Simulation summary

Crystal; System; Theory; Result
oxygen-deficient antipolar Pbca Hf0.5Zr0.5O2 with cation fractions of 6.25% Gd and 3.12% Si compensated by vacancies at 1.56% of the oxygen positions; stress-free, one quasi-random Zr15Hf14Gd2SiO63 cell; r²SCAN+rVV10; "effective CN of Si 4.0; average bond distance of Si to its bonded neighbors 1.685 angstrom; effective CN of O 3.2; average bond distance of O to its bonded neighbors 2.110 angstrom"
Si-doped antipolar orthorhombic Pbca ZrO2 with 3.12% of the cation sites occupied by Si; stress-free, one quasi-random Zr31SiO64 cell; r²SCAN+rVV10; "effective CN of Si 4.7; average bond distance of Si to its bonded neighbors 1.767 angstrom; effective CN of Zr 6.8; average bond distance of Zr to its bonded neighbors 2.147 angstrom; effective CN of O 3.3; average bond distance of O to its bonded neighbors 2.122 angstrom"